Simulation summary

rev-vdW-DF2 gives InSCl (R-3m, #166) a volume per atom of 25 Å³ per atom.